{"formula": "hydroxylated α-Al2O3(0001), with 15.3 bridging OH per nm²", "case": "band of the symmetric Si-C stretch of CH3 bonded to Si (one mode per cell) at the reacting site before the step O-H* + O-SiMe2(NMe2)* → (O)2SiMe2* + HNMe2 (earlier: SiMe2(NMe2)2 binds at O-H and loses NMe2 as HNMe2), 1.4 nm² cell", "xc": "PBEsol", "remark": "not checked against measurements", "IR intensity per cell with the field normal to the surface [km/mol]": 0.1}
{"formula": "α-cristobalite SiO2(101) with 4.9 single silanols per nm²", "case": "band of the bend of OH bonded to Si and Zr (one mode per cell) at the reacting site after the step O-SiMe3* + ZrCl4 → O-ZrCl3* + SiMe3Cl (earlier: SiMe3(NMe2) binds at O-H and loses NMe2 as HNMe2), 1.6 nm² cell", "xc": "PBEsol", "remark": "not checked against measurements; the product may have lower forms", "IR intensity per cell with the field normal to the surface [km/mol]": 110}
{"formula": "H-saturated Si0.5Ge0.5(100)-(2×1) with one H per dimerized surface atom", "case": "band of the bend of GeH bonded to three Si (2 modes per cell) at the reacting site before the step Si-H* + Hf(NEtMe)4 → Si-Hf(NEtMe)3* + HNEtMe, simulation cell of 1.2 nm²", "xc": "PBEsol", "remark": "not checked against measurements; one random arrangement of the alloy; rough, from few k-points", "total in-plane IR intensity per cell (both components added) [km/mol]": 340}
{"formula": "Ge(100)-(2×1), with one OH and one H on each dimer, and every OH on the same side of the row", "case": "band of the bend of OH bonded to Ge (the lower in wavenumber of 2 such; one mode per cell) at the reacting site after the step O-H* + SiMe3(NMe2) → O-SiMe3* + HNMe2, 1.3 nm² cell", "xc": "r²SCAN+rVV10", "remark": "not checked against measurements; the product may have lower forms", "IR intensity per cell with the field normal to the surface [km/mol]": 31}